* Ba3 Cr1 La1 O12 Tc3 in Pmm2: r²SCAN+U net spin moment 0.00 μ_B/atom
* LiBeSb (lithium beryllium antimonide) in P63mc: HSEsol E_f -0.35 eV/atom
* MnBe2P2 in I-42d: r²SCAN+rVV10 net spin moment 0.00 μ_B/atom
* Cs2ThO3 (cesium thorate) in P63/mcm: r²SCAN+rVV10 net spin moment 0.00 μ_B/atom
* Mo(OH)3·H2O in Pc: r²SCAN+U+rVV10 E_f -1.28 eV/atom
* La3FeSb5 (lanthanum iron antimonide) in P63/mcm: r2SCAN net spin moment 0.00 μ_B/atom
* RbLiZrF6 in P4/nmm: r2SCAN net spin moment 0.00 μ_B/atom
* NaBaIrH6 in F-43m: r2SCAN average volume per atom 13.1 Å³ per atom
* BaHfTe3 (barium hafnium telluride) in Pnma: HSEsol calculated band gap Eg 0.78 eV
* Ba1 La1 Mo1 O6 Ti1 in C2/m: r2SCAN largest atom-resolved magnetic moment 1.36 μB, magnetic polarization J 0.00 T, min(E_non-FM) − EFM -112.2 meV per magnetic atom
* C4 Cd3 N8 Tl2 in C2/m: r²SCAN+rVV10 net spin moment 0.00 μ_B/atom
* Gd-Pt-In compound GdPt4In in C2221: r2SCAN (remark: the magnetic order is undecided) largest atom-resolved magnetic moment 7.01 μB, magnetic polarization J 0.75 T, Fermi-level spin polarization magnitude 4 %, min(E_non-FM) − EFM 0.0 meV per magnetic atom